DFT results

clean Si(100) surface with the p(2×2) buckled-dimer reconstruction, one impact of a neutral 50 eV Kr atom, 0 K slab, normal-incidence trajectory whose line lies 1.79 Å from one Si at the top and 0.84 Å from another Si 1.4 Å under the top by r²SCAN molecular dynamics (remark: one trajectory, not a mean) -> greatest depth of the Kr (below the host's highest atom, negative above it) 4.65 Å, closest approach of the projectile to any Si atom 1.74 Å, greatest recoil energy of any of the slab's Si atoms 10.05 eV